F bound to the Al vacancy in Ti₂AlC (P6₃/mmc, No. 194) (F adjacent to 3 Ti) was studied in r2SCAN (remark: not checked against measurements), where its Eb of interstitial F to the vacancy (no ZPE, Eb > 0 for attraction) equals 1.79 eV and its Eb of interstitial F to the vacancy (with ZPE, Eb > 0 for attraction) equals 1.77 eV.
Within r2SCAN, F bound to the N vacancy in MoN (Pnma, No. 62) (F coordinated by 6 Mo and 2 N) (remark: not checked against measurements) is found to have an Eb of interstitial F to the vacancy (no ZPE, Eb > 0 for attraction) of 3.68 eV and an Eb of interstitial F to the vacancy (with ZPE, Eb > 0 for attraction) of 3.72 eV.
Within r2SCAN+rVV10 on rescaled r2SCAN geometries, F bound to the Mo vacancy in Mo₂C (Pbcn, No. 60) (F coordinated by 3 Mo and 1 C) (remark: not checked against measurements) is found to have an Eb of interstitial F to the vacancy (no ZPE, Eb > 0 for attraction) of 2.39 eV and a zero-point-corrected vacancy binding energy E_bind of interstitial F (ZPE from r2SCAN, positive when binding is favorable) of 2.38 eV.